{"formula": "Sc4AsTe4", "sg": "C2/m", "case": "neutral Sc vacancy (next to 2 As and 4 Te), 27-atom cell", "xc": "MGGAC", "mean density of states in a window of roughly ±0.4 eV centred on E_F [states/eV per atom]": 0.050}